Calculated properties

With DFT-LDA, we obtain for the (010) facet of Mn-Fe compound MnFe3 (space group C2/m, #12) (7.2 Å slab) (remark: doubtful) a nearest-neighbor distance averaged over all atoms of 2.257 Å, a slab thickness between the outermost nuclei of 5.743 Å and a minimum distance between any two atoms of 2.197 Å.

With r2SCAN meta-GGA, we obtain for the Cu-Ru compound Cu3Ru (space group Pm-3m, #221) (remark: doubtful: it includes the strain energy of another functional's geometry) a ΔH_f of 0.29 eV per atom.